Simulation summary

an AlF3(210) slab (Pm-3m, No. 221) was studied in DFT-r2SCAN, where its γ_surf equals 0.98 J/m2.
a pyroxene-type BiGaO3(010) slab was studied in r²SCAN+rVV10 (remark: may be polar), where its γ_surf equals 2.20 J/m2.